We ran vdW-DF2 on GaAlSe2 (space group P-6m2) and found that its m_e* is 0.12 m0. We ran r2SCAN meta-GGA on cubic Mn8N (space group No. 225) (remark: without LO-TO splitting) and found that its ω_max(Γ) is 439 cm⁻¹. We ran DFT (PBEsol) on CoNiCu8 (space group P2/m) and found that its min. optical phonon freq. at Γ (imag. as negative) is 71.80 cm⁻¹. We ran DFT (PBEsol) on orthorhombic MoW2N6 (space group No. 21) (external pressure of 1.5 GPa) and found that its calculated smallest direct gap is 0.919 eV.